{"compound": "TlPb₂NpBr₈", "space_group": "P2/m, no. 10", "method": "r²SCAN+U", "other spins edge below the valence band top [eV]": 0.55, "other spins edge above the conduction band bottom [eV]": 0.06}
{"compound": "CaCr(PO₄)₂", "space_group": "P3̄, no. 147", "method": "r²SCAN+U", "other spins edge below the valence band top [eV]": 0.21, "other spins edge above the conduction band bottom [eV]": 2.01}
{"compound": "AmI₂·2H₂O", "space_group": "C2/c, no. 15", "method": "r2SCAN", "other spins edge below the valence band top [eV]": 2.51, "other spins edge above the conduction band bottom [eV]": 0.40}
{"compound": "C₁₈H₃₀CoN₈O₁₀", "space_group": "P1̄, no. 2", "method": "r²SCAN+rVV10", "other spins edge below the valence band top [eV]": 0.40, "other spins edge above the conduction band bottom [eV]": 0.07}
{"compound": "Bi₂MnF₁₂", "space_group": "P1, no. 1", "method": "r²SCAN+U", "other spins edge below the valence band top [eV]": 0.04, "other spins edge above the conduction band bottom [eV]": 0.23}
{"compound": "K₂LaNb₆Cl₁₈", "space_group": "R3̄, no. 148", "method": "r2SCAN", "other spins edge below the valence band top [eV]": 0.84, "other spins edge above the conduction band bottom [eV]": 0.03}
{"compound": "Tl₂Np₂ZrSe₆", "space_group": "C2/m, no. 12", "method": "r²SCAN+rVV10", "other spins edge below the valence band top [eV]": 0.95, "other spins edge above the conduction band bottom [eV]": 0.25}
{"compound": "AgNiF₆", "space_group": "R3̄, no. 148", "method": "r²SCAN+U", "other spins edge below the valence band top [eV]": 0.24, "other spins edge above the conduction band bottom [eV]": 0.00}
{"compound": "Na2LiMnCl6", "space_group": "P1", "method": "r²SCAN+U", "other spins edge below the valence band top [eV]": 0.56, "other spins edge above the conduction band bottom [eV]": 2.63}
{"compound": "Rb5Cr2S6", "space_group": "C2/c", "method": "r²SCAN+rVV10", "other spins edge below the valence band top [eV]": 1.44, "other spins edge above the conduction band bottom [eV]": 0.83}
{"compound": "Sr₂VF₇", "space_group": "P2₁/c, no. 14", "method": "r²SCAN+U", "other spins edge below the valence band top [eV]": 2.80, "other spins edge above the conduction band bottom [eV]": 1.20}
{"compound": "Cs₂TlMoF₆", "space_group": "Fm3̄m, no. 225", "method": "r²SCAN+U", "other spins edge below the valence band top [eV]": 1.33, "other spins edge above the conduction band bottom [eV]": 0.22}